crystal  space group  case  theory  remark  result
Al₃Hf  I4/mmm  isolated [100] wire in vacuum, 1.49 nm in diameter,, D022, 40 atoms/period, Al₃₀Hf₁₀, 300 K, longitudinal current, site-resolved by projection onto spheres around each atom  r2SCAN meta-GGA  partly reconstructed from the ideal cut; magnetic here, unlike the bulk, perhaps spuriously; functionals differ widely on its moments  ballistic conductance projected onto the under-coordinated atoms, normalised to the total 76.0 %
Ga-Zn-O in the amorphous phase (Ga:Zn at. ratio 5:1)  -  O atom (bonded to 2 Ga and 1 Zn; 3.00 Å from the defect) at interstitial H (charge +1; as a hydroxyl; nearest metals Ga at 2.3 Å, Zn at 2.3 Å, Ga at 2.6 Å, Ga at 2.7 Å and Ga at 2.8 Å)  LAK on r2SCAN geometries  such values missed their lab check; a learned potential made the glass; includes a lasting rearrangement of the glass  C_Q(¹⁷O) 5.37 MHz
α-quartz GeO₂  -  V(O) center, total magnetic moment 1 μB for q = +1 and 0 μB for q = 0, metastable configuration at q = 0  DD-r2SCAN  one charge is never the lowest (negative U)  ΔQ (+1/0) 4.14 amu^½ Å; largest single-atom relaxation between charge states +1 and 0 0.39 Å
4H-SiC  -  Fᵢ-B(C) pair, 4H host, defect with charge +1 and Cs point-group symmetry  PBEsol at r2SCAN's lattice  -  B-F bond distance at the defect site 1.438 Å
reactant complex of the gas-phase abstraction Ti(CH3)2Cp2 + OH → Ti(CH2)(CH3)Cp2 + H2O  -  2S+1 = 2  ωB97M-V//ωB97X-D3(BJ)  not checked against measurements  enthalpy at 298 K with respect to the infinitely separated reactants -10.8 kJ mol⁻¹
the reaction SiH3N(C(CH3)(NCH3))(CH3)* → Me-amd* + SiH3* on Co/Si-terminated CoSi2(110)  -  Me-amd: N,N'-dimethylacetamidinate  harmonic transition-state theory on RPBE//rev-vdW-DF2  it probably has a faster way to split; DFT didn't follow the whole path  log10(k_rev/s⁻¹) at 300 °C, per site at unit coverages -4.5; log10 of the reaction probability per gas-surface collision at 300 °C -14.1
amorphous InGaZnO4 with 6.9 OH per nm²  -  band of the Ga-O stretch of OH bonded to Ga (the lower in wavenumber of 2 such; one mode per cell) at the reacting site before the step O-H* + O-AlMe2* → (O)2AlMe* + CH4 (earlier: AlMe3 monomer binds at O-H and loses Me as CH4), 1.2 nm² cell  r2SCAN+rVV10  not checked against measurements; one small patch, and a learned potential made the glass; noisy force constants  infrared intensity I⊥ (per cell, field perpendicular to the surface plane) 8.1 km/mol
monoclinic HfO2  P21/c  C on O's site next to Si on Hf's site, charge -1, spin 1/2, on the O site with 4 Hf at a mean 2.20 Å, about C1 symmetry, nucleus: Si with 3 O at 1.66 to 1.74 Å and 1 C at 1.85 Å, part of the defect, 1.85 Å from the atom with the most spin  r2SCAN on HSE06 geometries  this charge is never the stable one  atomic spin population (Voronoi partitioning) 0.000 electrons
ZrO₂ (polar orthorhombic Pca2₁) doped with Be on 3.12% of the cation sublattice and charge-balanced by vacancies on 1.56% of O sites  -  (001) epitaxial film, biaxial strain of +2%, alloy modelled by one Zr₃₁BeO₆₃ SQS, spatially uniform switching by oxygen transit through the metal planes, via Pbcm  r2SCAN+rVV10  -  average volume per cation in the transition-state structure 33.49 Å3; calculated bandgap energy (at the transition state) 3.23 eV
reaction Al(CH₃)₂Cl* → Al(CH₃)₂* + Cl* on Al-terminated RuAl(100) precovered with 5.6 Cl per nm²  -  1.07 nm² surface supercell  harmonic transition-state theory on RPBE//rev-vdW-DF2  the search may have missed a lower arrangement of the layer; any barrier to entering the layer is left out; only an estimate, as no saddle converged; may be too fast, as any rise to the separated fragments isn't counted  common logarithm of the reaction probability per surface collision from the gas phase at 300 °C, layer blocking not included -15.8
cubic Y₂O₃  Ia-3  Hf(Y)-Al(Y) pair, lowest-energy configuration for each charge state  HSE06 hybrid DFT  not checked against measurements  change in charged-state formation energy at EF = VBM, q = -1, hydrostatic ΔV/V = -1.5% -16 meV; change in charged-state formation energy at EF = VBM, q = -1, hydrostatic ΔV/V = +1.5% 2 meV; strain-induced change in formation energy of the defect in charge state -1 with the Fermi level at the valence band maximum, most favourable orientation, (001) biaxial strain of -2% -146 meV; strain-induced change in formation energy of the defect in charge state -1 with the Fermi level at the valence band maximum, most favourable orientation, (001) biaxial strain of +2% -157 meV; ΔE_form (-1% strain, uniaxial stress ∥ [110], q = -1, EF at VBM, most stable orientation) -81 meV; ΔE_form (+1% strain, uniaxial stress ∥ [110], q = -1, EF at VBM, most stable orientation) -55 meV
La₂O₃ (0001) (hexagonal, hydroxylated, 10.0 OH/nm²)  -  reaction O-H* + Si2Cl6 → O-Si(SiCl3)Cl2* + HCl (first ligand exchange; SiCl3 = trichlorosilyl), surface cell area 1.20 nm²  ωB97M-V//r2SCAN+rVV10  r2SCAN+rVV10 missed its lab check on barriers; a higher saddle may lie on the way; a lower path may exist; the products lie above the transition state; the saddle covers only part of the step; the saddle may be that of another motion  activation energy referenced to an intermediate 0.10 eV; TS energy vs. separated reactants -2.59 eV
gaseous InMe(OH)2  -  name: dihydroxo(methyl)indium  G0W0@ωB97X-D3(BJ)//ωB97X-D3(BJ)  not checked against measurements  BE of occupied level 8 (levels counted from the highest, degeneracies grouped) 15.9 eV; BE of occupied level 9 (levels counted from the highest, degeneracies grouped) 22.4 eV; BE of occupied level 10 (levels counted from the highest, degeneracies grouped) 24.5 eV; BE of occupied level 11 (levels counted from the highest, degeneracies grouped) 24.8 eV; BE of occupied level 12 (levels counted from the highest, degeneracies grouped) 24.9 eV; BE of occupied level 13 (levels counted from the highest, degeneracies grouped) 29.7 eV
Ge(111) with a monolayer of H (one on each outermost Ge atom)  -  etch step (*Ge)GeH2(OH) → *GeH + GeH(OH)(g) (GeH(OH) leaving), 1.25 nm² supercell  HSE06-D3(BJ)//r2SCAN+rVV10 with a CCSD(T) cluster correction  r2SCAN+rVV10 missed its lab check on desorption  reaction energy ΔE with the products at infinite separation 1.62 eV
Os2Al3  I4/mmm  O at a vacancy of Os near Os on Al's site, replacing one 2a Al atom  r2SCAN meta-GGA  it's magnetic in only some functionals  relaxation volume in a 245-site supercell 1.9 Å3; shortest defect–Al distance 1.78 Å; Q_Bader(O), defect atom -1.91 e
α-AlF₃(11-20) surface  -  reaction AlI* + F* + SiI4(g) → AlI2* + SiFI3(g) at a top Al atom (originally bonded to 5 F), surface unit cell of 1.39 nm²  ωB97M-V//r2SCAN+rVV10  not checked against measurements; a state may be metastable  energy change on ligand uptake 0.33 eV
complex between the products ZrF₂I₂ and HF of the gas-phase ZrF₃I + HI protolysis  -  spin singlet  r2SCAN-D4//ωB97X-D3(BJ)  not checked against measurements  enthalpy at 298 K with respect to the infinitely separated reactants 5.6 kJ mol⁻¹
a 5-atom Mg cluster on bare ZrN(100)  -  lowest form found, unreacted with the surface  RPBE  the same calculation in r2SCAN+rVV10 missed its lab check; a larger cell may hold a lower, longer shape; the program warned about an electronic state  adatom detachment energy (one atom, final state an isolated adatom) 0.55 eV
a shorted capacitor of polar (Pca21) Hf0.5Zr0.5O2 (001) between Ti-ended TiN(111) electrodes  -  8 cation planes thick, ordered alloy, rock-salt TiN strained to fit the film, abrupt single-domain model, polarization counted from cubic fluorite, with 1/2 F added for each outermost cation at its top interface  RPBE on r2SCAN+rVV10 geometries  not checked against measurements; sensitive to spin; such voltages were far off in lab checks, mostly with the wrong sign  built-in potential Vbi (n-type Schottky barrier at the top electrode minus that at the bottom, at D = 0) 0.08 V
restructured clean m-ZrO₂(001) after substituting 2 Br for each of 2.8 O atoms per nm²  -  surface unit cell of 1.07 nm²  r2SCAN+rVV10  a rebuilt layer, which a real surface needn't reach  mean net atomic charge (Bader) before modification, surface Zr that gains 2 added Br neighbors 2.61 e; mean net atomic charge (Bader) after modification, surface Zr with 2 added Br neighbors 2.56 e; average initial length of the Zr–O back bonds left unbroken by the modification, for surface Zr atoms that bond to 2 added Br 2.133 Å; final mean length of surviving Zr–O back bonds at surface Zr coordinated by 2 added Br 2.129 Å
gas-phase reaction Rh(Me-amd)(CO)₂ + PH₃ → Rh(PH₂)(CO)₂ + HMe-amd  -  HMe-amd: N,N'-dimethylacetamidine, Me-amd: N,N'-dimethylacetamidinate  ωB97M-V//ωB97X-D3(BJ)  -  quantum tunnelling correction factor at 100 °C from the Eckart model for the highest transition state 1; quantum tunnelling correction factor at 200 °C from the Eckart model for the highest transition state 1; quantum tunnelling correction factor at 300 °C from the Eckart model for the highest transition state 1; quantum tunnelling correction factor at 400 °C from the Eckart model for the highest transition state 1
Al₃Sc  Pm-3m  bromine diffusing interstitially, Br on the Al sublattice in equilibrium, displaced Al ejected, ambient 1 bar HBr plus 1 bar H₂, dilute-limit, compound formation neglected  r2SCAN + harmonic transition-state theory  not checked against measurements; the small cell strains the saddle, raising its energy  log₁₀[Φ/(atoms m⁻¹ s⁻¹)] at 100 °C -68.3; log₁₀[Φ/(atoms m⁻¹ s⁻¹)] at 400 °C -30.2; log₁₀[Φ/(atoms m⁻¹ s⁻¹)] at 800 °C -12.5
reaction Ru(CO)4* → Ru(CO)3* + CO* on Ru/Si-terminated CsCl-type RuSi(110) precovered with 4.1 CO per nm²  -  0.97 nm² surface supercell  harmonic transition-state theory on rev-vdW-DF2  this method missed its lab check on clean surfaces' barriers; it may split as it lands; the barrier may be too high, as the path starts above the reactants' lowest state; the saddle has no imaginary mode on a rigid slab; may be too fast, as any rise to the separated fragments isn't counted  log10 of the forward rate coefficient in s⁻¹ at 200 °C 9.1; log10 of the forward rate coefficient in s⁻¹ at 300 °C 9.6; log10 of the forward rate coefficient in s⁻¹ at 400 °C 10.0
gaseous Fe(CO)3(SMe2)  -  name: tricarbonyl(dimethyl sulfide)iron  binary-encounter-Bethe (BEB) theory on G0W0 levels//ωB97X-D3(BJ)  not checked against measurements; a ground state's spin is unsure  8 eV total electron ionisation (EI) cross-section 0.204 Å²; 10 eV total electron ionisation (EI) cross-section 0.889 Å²; 12 eV total electron ionisation (EI) cross-section 1.69 Å²; 15 eV total electron ionisation (EI) cross-section 3.15 Å²; 20 eV total electron ionisation (EI) cross-section 7.70 Å²; 30 eV total electron ionisation (EI) cross-section 14.9 Å²